{"compound": "near-surface N out-diffusion in Ru(0001)", "system": "1.7 × 10¹⁴ N atoms/cm², migration from the most favorable site 2.15–4.3 Å deep to the most favorable one no deeper than 2.15 Å", "method": "BEEF-vdW + harmonic transition-state theory on rescaled rev-vdW-DF2 geometries and vibrations", "log₁₀ k (T = 200 °C, k in s⁻¹)": -3.6, "log₁₀ k (T = 300 °C, k in s⁻¹)": -0.7, "log₁₀ k (T = 400 °C, k in s⁻¹)": 1.3}
{"compound": "CH2-bridged OSG (SiCOH) with CH2 at 25% of the bridging sites (modeled as Si32C16O48H32)", "system": "reaction Si-C + H2O → Si-OH + H-C of one molecule with one Si-C bond, at one 1.86 Å Si–C linkage selected for a low-energy saddle point, target Si bonded to 3 O and 1 C, leaving C to 2 H and 2 Si, with Si–C–X angles of 110°, 110° and 112°", "method": "transition-state theory on r2SCAN+rVV10", "remark": "not checked against measurements; the glass is a bond-switching model; may be several orders of magnitude too high; no tunnelling or back reaction", "log₁₀ k (k in s⁻¹, from the reactant complex, 25 °C)": -20.7, "log10 of the reaction rate per bond in s⁻¹ at 25 °C, in equilibrium with the gas at 1 bar": -20.7}
{"compound": "gas-phase reaction SiBr3CH3 → SiBr2CH2 + HBr", "method": "transition-state theory on ωB97M-V//PBE0-D3(BJ) with Lindemann falloff", "remark": "this method missed its lab check on main-group rates", "log10 of the first-order rate constant in s⁻¹ at 300 °C under 100 Pa of N2": -16.3}
{"compound": "amorphous SiOₓ with x = 1.5 (modelled as Si44O66)", "system": "reaction Si-Si + NH3 → Si-NH2 + H-Si of one molecule with one Si-Si bond, at one 2.33 Å bond picked as typical, with the attacked Si bonded to 3 O and 1 Si, and the leaving Si to 1 O and 3 Si at angles of 104°, 108° and 114° to the bond", "method": "transition-state theory on r2SCAN+rVV10", "remark": "not checked against measurements; the glass is a bond-switching model; other bonds change too; may be several orders of magnitude too high; the highest of 2 saddles; includes the molecule's move from another atom, where it may react more easily; no tunnelling or back reaction", "log₁₀ k (k in s⁻¹, from the reactant complex, 25 °C)": -29.7}
{"compound": "O diffusion into the Si-terminated CoSi2(111) surface", "system": "θ_O = 2.0 atoms/nm², lowest surface minimum → lowest subsurface minimum ≤ 2.58 Å deep", "method": "BEEF-vdW + harmonic transition-state theory on rescaled rev-vdW-DF2 geometries and vibrations", "remark": "not checked against measurements; the thin clean slab is slightly more stable with its upper planes slid", "log₁₀ k (T = 200 °C, k in s⁻¹)": -9.9, "log₁₀ k (T = 300 °C, k in s⁻¹)": -6.0, "log₁₀ k (T = 400 °C, k in s⁻¹)": -3.2}
{"compound": "x = 1.75 composition of a-SiOₓ modeled by Si40O70", "system": "reaction Si-O + H2O → Si-OH + H-O of one molecule with one Si-O bond, one bond chosen as representative, 1.63 Å long, coordination 4 O at the attacked Si and 2 Si at the leaving O, angle at that O 139°", "method": "transition-state theory on r2SCAN+rVV10", "remark": "not checked against measurements; the glass is a bond-switching model; may be several orders of magnitude too high; the highest of 2 saddles; rough, as the saddle's unstable mode wasn't resolved; a higher saddle may lie on the way; no tunnelling or back reaction", "log₁₀ k (k in s⁻¹, from the reactant complex, 25 °C)": -23.7, "log10 of the reaction rate per bond in s⁻¹ at 25 °C, in equilibrium with the gas at 1 bar": -23.7}
{"compound": "inward C diffusion at Rh(100)", "system": "1.7 C/nm², most stable site at depth ≤ 2.15 Å → most stable site at 2.15–4.3 Å depth", "method": "RPBE + harmonic transition-state theory on rescaled rev-vdW-DF2 geometries and vibrations", "log₁₀ k (T = 200 °C, k in s⁻¹)": -4.5, "log₁₀ k (T = 300 °C, k in s⁻¹)": -1.4, "log₁₀ k (T = 400 °C, k in s⁻¹)": 0.7}
{"compound": "near-surface H out-diffusion in Ir(111)", "system": "H coverage 1.7 atoms/nm², from the most stable site at 2.15–4.3 Å depth to the most stable subsurface site up to 2.15 Å deep, tunneling neglected", "method": "RPBE + harmonic transition-state theory on rescaled rev-vdW-DF2 geometries and vibrations", "log₁₀ k (T = 200 °C, k in s⁻¹)": 7.1, "log₁₀ k (T = 300 °C, k in s⁻¹)": 8.1, "log₁₀ k (T = 400 °C, k in s⁻¹)": 8.8}
{"compound": "inward diffusion of N at the Al-terminated θ-CuAl2(001) surface", "system": "the most weakly bound atom of an adsorbed layer of 5.5 N atoms/nm² (4 per cell), with the others left on the surface, from its most stable site on the surface to that up to 2.15 Å deep", "method": "rev-vdW-DF2 + harmonic transition-state theory", "remark": "not checked against measurements; the saddle leads to a state with a displaced host atom", "log₁₀ k (T = 200 °C, k in s⁻¹)": -4.7, "log₁₀ k (T = 300 °C, k in s⁻¹)": -1.6, "log₁₀ k (T = 400 °C, k in s⁻¹)": 0.6}
{"compound": "inward C diffusion at Pd(100)", "system": "θ_C = 1.6 atoms/nm², lowest surface minimum → lowest subsurface minimum ≤ 2.15 Å deep", "method": "BEEF-vdW + harmonic transition-state theory on rescaled rev-vdW-DF2 geometries and vibrations", "log₁₀ k (T = 200 °C, k in s⁻¹)": 0.5, "log₁₀ k (T = 300 °C, k in s⁻¹)": 2.6, "log₁₀ k (T = 400 °C, k in s⁻¹)": 4.2}
{"compound": "the gas-phase reaction Al(iPr-amd)(C2H5)2 → Al(CH3CH(CH3)NC(CH2)NCH(CH3)CH3)(C2H5) + C2H6", "system": "iPr-amd: N,N'-diisopropylacetamidinate", "method": "transition-state theory on PBE0-D3(BJ) with Lindemann falloff", "remark": "the same calculation in ωB97M-V missed its lab check on main-group rates", "log10 of the first-order rate constant in s⁻¹ at 300 °C under 100 Pa of N2": -10.3}
{"compound": "BPSG with an atomic ratio B:P:Si = 3:2:14 (modeled as Si28B6P4O75)", "system": "reaction P-O + H2O → P-OH + H-O of one molecule with one P-O bond, at a single typical bond 1.56 Å long, where the attacked phosphorus has 4 P–O bonds and the leaving oxygen has 1 O–P and 1 O–Si bonds 147° apart", "method": "transition-state theory on r2SCAN+rVV10", "remark": "not checked against measurements; the glass is a bond-switching model; other bonds change too; may be several orders of magnitude too high; the highest of 2 saddles; the H passes by way of another atom; includes the molecule's move from another atom, where it may react more easily; a higher saddle may lie on the way; no tunnelling or back reaction", "log₁₀ k (k in s⁻¹, from the reactant complex, 25 °C)": -15.0}
{"compound": "gas-phase reaction Al(dmap)Cl2 → Al(CH3)Cl2 + CH3N(CH3)CH2CHO", "system": "dmap: 1-dimethylamino-2-propoxide", "method": "transition-state theory on PBE0-D3(BJ) with Lindemann falloff", "remark": "the same calculation in ωB97M-V missed its lab check on main-group rates; the saddle lies below the separated products", "log10 of the first-order rate constant in s⁻¹ at 300 °C under 100 Pa of N2": -12.4}
{"compound": "near-surface H out-diffusion in Mo(110)", "system": "the most weakly bound atom of an adsorbed layer of 14.3 H atoms/nm² (8 per cell), with the others left on the surface, from its most stable site up to 2.15 Å deep to that on the surface, no tunneling", "method": "RPBE + harmonic transition-state theory on rescaled rev-vdW-DF2 geometries and vibrations", "remark": "not checked against measurements; rough, as the saddle is mainly a motion of other atoms; the saddle leads to a state with another adatom moved", "log₁₀ k (T = 200 °C, k in s⁻¹)": 12.8, "log₁₀ k (T = 300 °C, k in s⁻¹)": 12.9, "log₁₀ k (T = 400 °C, k in s⁻¹)": 13.0}
{"compound": "gas-phase reaction AlH(CH3)Cl → Al(CH3) + HCl", "method": "transition-state theory on ωB97M-V//PBE0-D3(BJ) with Lindemann falloff", "remark": "this method missed its lab check on main-group rates", "log10 of the first-order rate constant in s⁻¹ at 300 °C under 100 Pa of N2": -14.1}
{"compound": "amorphous SiBCN with 8 at.% H (Si28B24N54C8H10 model)", "system": "reaction B-N + H2O → B-OH + H-N of one molecule with one B-N bond, at a typical 1.43 Å bond making B–N–B angles of 111° and 123°, target B bonded to 3 N, leaving N to 3 B", "method": "transition-state theory on r2SCAN+rVV10", "remark": "not checked against measurements; the glass is a bond-switching model; this glass's gap and easiest reactions may be those of defects; may be several orders of magnitude too high; the attacked bond doesn't fully break; no tunnelling or back reaction", "log₁₀ k (k in s⁻¹, from the reactant complex, 25 °C)": -14.7, "log10 of the reaction rate per bond in s⁻¹ at 25 °C, in equilibrium with the gas at 1 bar": -14.7}
{"compound": "gas-phase reaction SiH3CH2CHCH2 → CH3CHCH2 + SiH2", "method": "transition-state theory on ωB97M(2)//PBE0-D3(BJ) with Lindemann falloff", "remark": "the same calculation in ωB97M-V missed its lab check on main-group rates", "log10 of the first-order rate constant in s⁻¹ at 300 °C under 100 Pa of N2": -13.3}
{"compound": "gas-phase reaction W((CH3)3CN)2(N(CH3)2)2 → WH((CH3)3CN)2(N(CH3)2) + CH3NCH2", "method": "transition-state theory on PBE0-D3(BJ) with Lindemann falloff", "remark": "the same calculation in ωB97M-V missed its lab check on main-group rates", "log10 of the first-order rate constant in s⁻¹ at 300 °C under 100 Pa of N2": -7.0}
{"compound": "outward transport of nitrogen atoms at the RuAl (100) facet terminated by aluminum", "system": "1.4 × 10¹⁴ N atoms/cm², migration from the most favorable site 2.15–4.3 Å deep to the most favorable one no deeper than 2.15 Å", "method": "r2SCAN+rVV10 + harmonic transition-state theory on rescaled rev-vdW-DF2 geometries and vibrations", "remark": "not checked against measurements", "log₁₀ k (T = 200 °C, k in s⁻¹)": -16.9, "log₁₀ k (T = 300 °C, k in s⁻¹)": -11.6, "log₁₀ k (T = 400 °C, k in s⁻¹)": -7.9}
{"compound": "gas-phase reaction Al(dmap)I2 → Al(CH3)I2 + CH3N(CH3)CH2CHO", "system": "dmap: 1-dimethylamino-2-propoxide", "method": "transition-state theory on CCSD(T)//PBE0-D3(BJ) with Lindemann falloff", "remark": "the same calculation in ωB97M-V missed its lab check on main-group rates; the saddle lies below the separated products", "log10 of the first-order rate constant in s⁻¹ at 300 °C under 100 Pa of N2": -13.4}
{"compound": "gas-phase reaction Si(CH3)3(OH) → Si(CH3)2(O) + CH4", "method": "transition-state theory on ωB97M(2)//PBE0-D3(BJ) with Lindemann falloff", "remark": "the same calculation in ωB97M-V missed its lab check on main-group rates", "log10 of the first-order rate constant in s⁻¹ at 300 °C under 100 Pa of N2": -11.1}
{"compound": "a-Al2SiO5", "system": "reaction Si-O + NH3 → Si-NH2 + H-O of one molecule with one Si-O bond, at a representative 1.66 Å Si–O bond, with the attacked Si coordinated by 4 O, and the leaving O by 1 Si and 2 Al at 106° and 116° to that bond", "method": "transition-state theory on r2SCAN+rVV10", "remark": "not checked against measurements; a learned potential made the glass; other bonds change too; may be several orders of magnitude too high; the search is unsure in glasses with a metal; includes the molecule's move from another atom, where it may react more easily; the attacked bond doesn't fully break; no tunnelling or back reaction", "log₁₀ k (k in s⁻¹, from the reactant complex, 25 °C)": -31.6}
{"compound": "amorphous ZrO2", "system": "reaction Zr-O + NH3 → Zr-NH2 + H-O of one molecule with one Zr-O bond, at one 2.05 Å bond picked as typical, with the attacked Zr bonded to 7 O, and the leaving O to 3 Zr at angles of 98° and 140° to the bond", "method": "transition-state theory on r2SCAN+rVV10", "remark": "not checked against measurements; a learned potential made the glass; other bonds change too; the search is unsure in glasses with a metal; includes the molecule's move from another atom, where it may react more easily; the attacked bond doesn't fully break; no tunnelling or back reaction", "log₁₀ k (k in s⁻¹, from the reactant complex, 400 °C)": 5.6, "log₁₀ k (k in s⁻¹, from the reactant complex, 900 °C)": 8.9}
{"compound": "organosilicate glass (SiCOH) with CH3/Si = 1/3 (Si30C10O55H30 model)", "system": "reaction Si-O + H2 → Si-H + H-O of one molecule with one Si-O bond, cleavage of one 1.63 Å bond chosen for a low-lying product, between an attacked Si bonded to 3 O and 1 C and a leaving O bridging 2 Si at an angle of 145°", "method": "transition-state theory on r2SCAN+rVV10", "remark": "not checked against measurements; the glass is a bond-switching model; may be several orders of magnitude too high; no tunnelling or back reaction", "log₁₀ k (k in s⁻¹, from the reactant complex, 25 °C)": -34.6, "log10 of the reaction rate per bond in s⁻¹ at 25 °C, in equilibrium with the gas at 1 bar": -38.0}